First-principles data

| formula | system | method | remark | quadrupole coupling eQVzz/h of ⁷⁵As [MHz] | net spin on the atom (in its Voronoi cell) [electrons] |
|---|---|---|---|---|---|
| zincblende gallium arsenide | Pt at the Ga position (PtGa), charge 0, spin 3/2, about Td symmetry, nucleus: As with 4 Ga at 2.45 to 2.46 Å, 10.12 Å from the atom with the most spin, mean of 12 alike | r2SCAN on HSE06 geometries | the ground state is unsure | 1.16 | 0.009 |